{"compound": "VSb₂", "space_group": "I4/mcm", "system": "-3% biaxial strain in the (110) plane, other dimensions held", "method": "GGA-PBEsol", "remark": "without LO-TO splitting", "highest zone-center phonon frequency [cm-1]": 286}